HSE predicts that the (101) facet of LaAgF4 (P4/mmm) (13.2 Å thick film) has a calculated band gap of 4.88 eV.
DFT-LDA predicts that Hg incorporated on the Cd sublattice (site 2 of 2) in Cd2GeSiP4 (I-4) (1/10 substitution) has a substitutional energy of 0.32 eV.
HSE03 predicts that Ru incorporated on the Rh sublattice in Rh2Cu2Zn3 (R-3m) (12.5% Ru substitution) has an average DOS within approximately ±0.4 eV of the Fermi level of 0.403 states/eV per atom.
r²SCAN gives the (100) surface of Ti3Pt3Ge2Si (Imm2) (6.2 Å film) (remark: doubtful) a WF of 4.27 eV.
HSE predicts that a (001) film of TiPt4 (about 14 Å thick (on the ordered crystal's own axes), with Ir for the outermost Pt) has a WF of 4.61 eV.
HSEsol predicts that a 2D sheet of WMoSeTe3 (Pmn21) (2-layer stack) (remark: doubtful) has a VBM depth below vacuum of 5.43 eV.
r²SCAN gives the (010) facet of Cu2ZnSiSSe3 (Cm) (15.4 Å thick film) a calculated band gap of 1.39 eV.
optB88-vdW predicts that the (100) facet of ferruccite (NaBF4) (10.2 Å thick film) (remark: doubtful: the cell isn't fully relaxed) has a surface energy per unit area of 0.25 J m-2.
mTASK gives ordered LiCl0.75Br0.25 (Pm-3m) a median energy of optical excitations of 13.43 eV.
DFT-LDA predicts that Ga incorporated on the Ge sublattice in Mg2AgGeTe4 (I-42m) (1/5 substitution) (remark: doubtful: it includes the strain energy of another functional's geometry) has a substitutional energy of -1.30 eV.
optB88-vdW predicts that a 2D sheet of AsP (P2/m) (3-layer stack) has a WF of 4.39 eV.
GGA-PBEsol gives the (110) surface of Ca5Ga (P4/mmm) (10.6 Å film) a surface energy per unit area of 0.56 J m-2.